Hf4ZrSe10 (C2/m) | rev-vdW-DF2 (remark: doubtful: the gap is so narrow that the bands may be inverted) | hole conductivity effective mass (directional harmonic mean) 0.277 m_0
paraelectric LiNbO3 (R-3c) | DFT-PBE | hole conductivity effective mass (directional harmonic mean) 1.831 m_0
PbS, 2D form | DFT-PBEsol | hole conductivity effective mass (directional harmonic mean) 0.296 m_0
WSeTe (P-3m1), sheet, 1 layer | r2SCAN+D3(BJ) | hole conductivity effective mass (directional harmonic mean) 0.499 m_0